DFT results

Task: estimate the r2SCAN result for Mg4IrCu (space group I422).
Answer: lowest zone-center optical phonon frequency (negative if imaginary) 88.39 cm-1

Q: What does HSE06 give for NbPd2 (space group Immm) (at 4 GPa)?
A: The lowest zone-center optical phonon frequency (negative if imaginary) is 139.9 cm-1.

Task: estimate the PBEsol result for YAsTe (space group P4/nmm) (on the lattice of ScAsTe).
Answer: lowest zone-center optical phonon frequency (negative if imaginary) 64.13 cm-1

Task: estimate the r2SCAN result for W8Al3B (space group P422).
Answer: lowest zone-center optical phonon frequency (negative if imaginary) 82.90 cm-1

Q: What does HSE06 give for BaMg3La2 (space group P4/mmm)?
A: The lowest zone-center optical phonon frequency (negative if imaginary) is 56.40 cm-1.

Task: estimate the HISS result for Zr2NiIn (space group P4/mmm).
Answer: lowest zone-center optical phonon frequency (negative if imaginary) 86.01 cm-1

Q: What does HSE06 give for HfNiAs (space group P63/mmc)?
A: The lowest zone-center optical phonon frequency (negative if imaginary) is 89.89 cm-1.

Task: estimate the PET-MAD-S 1.6+D3(BJ) (machine-learned potential) result for MgY2Te4 (space group R-3m) (on the lattice of MgBi2Te4).
Answer: lowest zone-center optical phonon frequency (negative if imaginary) 32.16 cm-1